1. gas-phase reaction CH3C(CH2)CH3 → CH3C(CH2)CH2 + H: a collision-limit estimate on PBE0-D3(BJ) with Lindemann falloff (remark: not checked against measurements) log10(k_max / s⁻¹) at 300 °C in 100 Pa N2, with k_max an upper bound on the rate constant -15.3
2. gas-phase reaction CH2CCHNH2 → CH2CCH + NH2: a collision-limit estimate on ωB97M(2)//PBE0-D3(BJ) with Lindemann falloff (remark: not checked against measurements) log10(k_max / s⁻¹) at 300 °C in 100 Pa N2, with k_max an upper bound on the rate constant -11.7